Simulation summary

- gas-phase reaction SnCl2(NMe2)2 → SnCl2(NMe2) + NMe2: a collision-limit estimate on ωB97M-V//PBE0-D3(BJ) (remark: not checked against measurements) upper-limit estimate of log10(k∞ / s⁻¹) at T = 200 °C -2.9, upper-limit estimate of log10(k∞ / s⁻¹) at T = 300 °C 1.2, upper-limit estimate of log10(k∞ / s⁻¹) at T = 400 °C 4.1
- formation of [BOF₃]²⁻(aq) and H⁺(aq) from [BF₃(OH)]⁻(aq): PBE0-D3(BJ)/SMD//B3LYP-D4 with 12 explicit outer waters (remark: the same calculation in ωB97M-V/SMD missed its lab check; the method's mean absolute error on like measurements is 2.2 log units) −log₁₀ Ka (T = 25 °C) 14.4
- reaction CHCHCH* → C₂H₂* + CH* on Si-terminated IrSi(011) (axes b < a < c): RPBE//rev-vdW-DF2 (remark: not checked against measurements) reaction energy E_rxn, non-interacting separate adsorbates 1.38 eV
- In₂O₃ in the amorphous state, In atom (neighbours O at 2.09, 2.23, 2.24, 2.34 and 2.58 Å; H at 1.83 Å; nearest metal In at 3.19 Å; 1.83 Å from the defect) at an O vacancy holding one H (charge -1; as H on metal; the missing O was bonded to 3 In; nearest metals In at 1.4 Å, In at 1.9 Å, In at 2.3 Å, In at 3.1 Å and In at 3.8 Å): r2SCAN ΔSCF (remark: not checked against measurements; a learned potential made the glass; metals trap two of the electrons, and in HSE06 such forms are almost never as stable as charge +1; without the cell's charged background, about 0.2 eV higher per unit of positive charge) XPS chemical shift ΔEb of the In 3d level relative to its mean in the defect-free film 0.16 eV
- W at the Cu(111)/bcc Ta(110) coincidence interface, one impurity atom per 0.78 nm², near-coincidence match of 14:10 surface cells, in-plane rotation 10.2°, misfit accommodated by straining the tantalum 3.1% and -2.7%: r²SCAN (remark: this method missed its lab check; an idealized interface, with no sites tried inside the Ta; the conductor would break within itself first) Rice-Wang ΔW_sep per solute, solute retained on the cleaved Ta surface (< 0 embrittling) 0.92 eV, ΔW_sep per unit area, solute staying with the Ta slab on separation 0.19 J/m²
- a-InGaZnO (In:Ga:Zn = 1:2:1), O atom (bonded to 1 In, 2 Ga and 1 Zn; 3.19 Å from the defect) at an O vacancy holding one H (charge -1; as H on metal; the missing O was bonded to 1 In, 2 Ga and 1 Zn; nearest metals Ga at 1.8 Å, In at 2.0 Å, In at 2.2 Å, Zn at 2.5 Å and In at 3.2 Å): r²SCAN (remark: such values missed their lab check; a learned potential made the glass; the structure isn't a minimum in HSE06; metals trap two of the electrons, and in HSE06 such forms are almost never as stable as charge +1) ¹⁷O QCC (C_Q) 2.09 MHz, electric field gradient asymmetry parameter 0.45
- bare TiN(100) surface, reaction SiMe2(NMe2)2 → SiMe2(NMe2)* + NMe2* (SiMe2(NMe2)2 = bis(dimethylamino)dimethylsilane), lateral cell area: 1.16 nm²: optB88-vdW//r2SCAN+rVV10 (remark: not checked against measurements) reaction energy before product desorption, relative to the separated reactants, with the surface annealed -1.42 eV
- the aqueous cleavage of the Si-O bond of Si(OH)3-OH by HCl, 3 further explicit waters, etchant at 1 mol/L, its parts already together, associative path: DLPNO-CCSD(T)/CBS//B3LYP-D4 plus ωB97M-V/SMD solvation (remark: this method missed its lab check) ΔG of the reactant complex vs. separated reactants (25 °C) 12.8 kJ/mol, Gibbs free energy of the first transition state (Si-Cl bond formation and 2 H transfers) relative to the separated reactants at 25 °C 56.1 kJ/mol, G(adduct intermediate) − G(separated reactants) at 25 °C 51.6 kJ/mol, ΔG‡(TS2) with respect to the separated reactants for Si–O bond scission at 25 °C 70.4 kJ/mol, Gibbs free energy of the product complex relative to the separated reactants at 25 °C 33.6 kJ/mol
- dissociation of adsorbed SiH₂Br into SiHBr* and H* on Si-terminated C54 TiSi₂(111): rev-vdW-DF2 (remark: not checked against measurements) reaction energy E_rxn, non-interacting separate adsorbates -0.21 eV
- SiH3SiHSiH3 adsorbed on Si-terminated TaSi2(10-12): RPBE//rev-vdW-DF2 (remark: the same calculation in rev-vdW-DF2 missed its lab check; an adsorbate has partly split; some starts fell apart, so it may be short-lived) formation energy ΔEf with respect to gaseous SiH₄ and H₂ -0.20 eV
- tantalum(IV) carbide (Fm3̄m), Si randomly substituted for Ta, 5.8 defects per 100 lattice sites, i.e. 12% of the Ta sublattice: r2SCAN on PBEsol geometries electronic density of states at the Fermi energy, N(EF) 0.27 states/(eV atom)
- zirconium(IV) silicate (I4₁/amd), Zr vacancy, charge +1, spin 1/2, about C1 symmetry, nucleus: Si with 4 O at 1.60 to 1.70 Å, 1.7 Å from the atom with the most spin: PBEsol on HSE06 geometries (remark: the state is in doubt; the isotropic part lacks core polarization) isotropic part of the ²⁹Si hyperfine tensor 28.0 MHz, axial component b of the ²⁹Si hyperfine tensor (A∥ = a + 2b) -0.73 MHz
- free pair of neutral niobium and molybdenum atoms, lowest electronic state found, relative to the separated-atom limit: scalar-relativistic MP2 (remark: not checked against measurements; far from CCSD(T), as second order isn't enough) two-body interaction energy at 1.4 Å separation 14.16 eV
- surface-bound Mo(CO)₂ on (001)-oriented, Mo/N-terminated beta-phase Mo₂N: rev-vdW-DF2 (remark: the surface itself rearranges) longest C-O bond length in the adsorbate 1.40 angstrom
- gas-phase dissociative ionization e⁻ + AlMe(NH3) → AlMe⁺ + NH3 + 2 e⁻: B2GP-PLYP-D3(BJ)//ωB97X-D3(BJ) (remark: not checked against measurements) 0 K thermochemical threshold energy 8.07 eV
- XeF₂ adsorbed on the (0001) face of β-Si₃N₄ carrying 6.0 × 10¹⁴ cm⁻² NH₂ and 6.0 × 10¹⁴ cm⁻² NH, coverage 0.67 per nm², reacted: split into Xe (unbound), F (unbound) and F (on Si), 2 Xe-F bonds opened: RPBE-D3//r2SCAN+rVV10 (remark: not checked against measurements) reactive adsorption energy E_ads vs. gas-phase adsorbate (more negative = stronger binding) -2.73 eV
- aqueous conversion of [TiO(C2H3O2)(OH)2(H2O)2]⁻ (distorted octahedral, singlet, ligand bound by 1 carboxyl O) to [Ti(C2H3O2)(OH)4]⁻ (trigonal bipyramidal, singlet, ligand bound by 1 carboxyl O), balanced by liquid water; ligand, in any protonation state: acetate: ωB97M-V/SMD//B3LYP-D4 with no outer waters (remark: not checked against measurements) change in standard Gibbs free energy at 25 °C -12.7 kJ/mol
- 2-atom Ti cluster on H-passivated Si(111) with one H per surface Si atom, lowest-energy isomer located, incl. any surface reaction: HSE06+D3(BJ)//r2SCAN+rVV10 (remark: the same calculation in r2SCAN+rVV10 missed its lab check; it reacts with the surface, and a lower structure may well be missing; the program warned about an electronic state) binding energy per atom relative to isolated adatoms (positive = bound) 1.08 eV
- bare amorphous InGaZnO4, surface O atom (bonded to Ga and In, and to In of the adsorbate; 0.8 Å below the adsorbate-free surface's top heavy atom) beside reacted (3-dimethylaminopropyl)dimethylindium (split into C6H15InN (on O) and CH3 (on In)), coverage 0.86 per nm²: r2SCAN+rVV10 (remark: one small patch, and a learned potential made the glass; other products may be lower) O-Ga bond distance 1.80 angstrom, O-In bond distance 2.16 angstrom, bond length between surface O and adsorbate In 2.15 angstrom
- the gas-phase ion-pair formation e⁻ + Hf(OiPr)4 → Hf(OiPr)3⁺ + OiPr⁻ + e⁻: r2SCAN-D4//ωB97X-D3(BJ) (remark: not checked against measurements) 0 K thermochemical threshold energy 8.99 eV
- first transition state in the aqueous cleavage of the Si-O bond of Si(OH)F2-OH by acid hydrolysis with H3O⁺, 3 further explicit waters, etchant at 1 mol/L, associative path; at this point: Si-O forms: ωB97M-V/SMD//B3LYP-D4 Wiberg bond index of the Si–O bond to the leaving group 0.72, IAO net charge q(Si) of the central atom 2.04 e, intrinsic atomic orbital (IAO) charge of the departing oxygen -0.87 e, Si-O Wiberg bond order (forming bond) 0.17
- the aqueous cleavage of the Si-O bond of Si(OH)2F-OSiH3 (a cluster model of SiO2) by two HF, 3 further explicit waters, etchant at 1 mol/L, its parts already together, associative path: ωB97M-V/SMD//B3LYP-D4 (remark: this method missed its lab check) electronic energy of the exit-channel complex relative to the separated-reactant asymptote -72.8 kJ/mol
- cubic boron monoarsenide (F4̄3m), substitutional Fe impurity at the B site, q = +1, no scattering by free electrons or holes: HSE06 (partly with r2SCAN force constants) + T-matrix and Boltzmann transport (remark: the same calculation in r2SCAN missed its lab check on dopants that give free carriers; from a small supercell, whose images affect the defect strongly) phononic thermal conductivity at 300 K with 1 × 10¹⁷ defects per cubic centimeter 1590 W/m-K, lattice thermal conductivity at 300 K for a defect concentration of 1 × 10¹⁸ cm⁻³ 1320 W/m-K, lattice thermal conductivity at 300 K for a defect concentration of 1 × 10¹⁹ cm⁻³ 596 W/m-K, lattice contribution to the thermal conductivity at 300 K with 1 × 10²⁰ defects per cm³ 169 W/m-K, 300 K lattice thermal conductivity at a defect density of 1E21 cm-3 58.2 W/m-K
- tetragonal (P42/nmc) ZrO2 with Sc on 3.12% of the cation sites and V on 3.12% of the cation sites, stress-free, one quasi-random Zr30ScVO64 cell: GGA-PBEsol (remark: the same calculation in r2SCAN+rVV10 missed its lab check) one third of the trace of the static dielectric tensor at fixed strain 45.2, minimum principal value of the static relative permittivity tensor at fixed strain 21.8, intermediate principal clamped static permittivity ε^S 56.4, maximum principal static dielectric constant, strain-clamped 57.5
- O₃ over hydroxylated h-La₂O₃(0001) (hexagonal, 10.0 OH per nm²), non-dissociative adsorption, θ = 0.83 nm⁻²: r2SCAN+rVV10 (remark: one of several forms of this termination; the surface is metastable, as it has a lower form) shortest O-La bond length between adsorbate and surface 2.69 angstrom, closest H···O hydrogen-bonding contact, surface O-H as donor 2.12 angstrom, largest change in O-O bond length on adsorption 0.114 angstrom
- Mg₂Ni₃P (R3̄m), at the r2SCAN equilibrium geometry: GGA-PBEsol average Fermi velocity 5.14 ×10⁵ m/s
- rhombohedral InGaZnO₄ (R3m) with W substituting for 11.1% of the Ga (1.4×10²¹ dopants per cm³), crystal with separate Ga and Zn layers, neutral dopants in a periodic supercell, undoped r2SCAN lattice parameters, Cs site symmetry, without SOC: LAK on r2SCAN geometries (remark: the same calculation in HSE06 missed its lab check; another form is close in energy, and other methods may prefer it) free-carrier optical mass for light polarised along c (rigid-band host, equal electron concentration) 0.518 m_e, m*_opt ⊥ c (undoped host, rigid bands, same n) 0.444 m_e
- amorphous In-Ga-Zn oxide (In:Ga:Zn = 5:1:3), O atom (bonded to 2 In and 2 Zn at 1.98 to 2.20 Å), defect-free, quenched sample 1: HSE06 on r2SCAN geometries (remark: such values missed their lab check; a learned potential made the glass) ¹⁷O QCC (C_Q) 2.54 MHz
- single-layer SnTe with the SnS-type structure, initialized with a polar distortion and relaxed: LDA (remark: not checked against measurements; it has no polar well) energy of the valence band top measured from the vacuum level above -4.096 eV, E_CBM w.r.t. the vacuum above the top surface -3.594 eV
- PdAl₂ (Fm3̄m): optB88-vdW//rev-vdW-DF2 (remark: counts from a falsely ferromagnetic state of an element) ΔHf(298 K), harmonic approximation -0.668 eV per atom
- wurtzite AlN alloyed with Sr and Hf at 25% and 25% of the cation sites, respectively, no applied stress, one SQS realization with cell contents Al₂₄Sr₁₂Hf₁₂N₄₈, uniformly poled (one domain): r2SCAN+rVV10 (remark: not checked against measurements) e33 1.71 C/m2, e31 -0.43 C/m2, e15 -0.33 C/m2, thin-film piezoelectric stress constant e31,f (clamped) -1.52 C/m2
- CH₃C(CH₂)N/Mo(110): RPBE//rev-vdW-DF2 (remark: the same calculation in rev-vdW-DF2 missed its lab check) ΔEf (vs. CH₄(g), NH₃(g), H₂(g)) 2.23 eV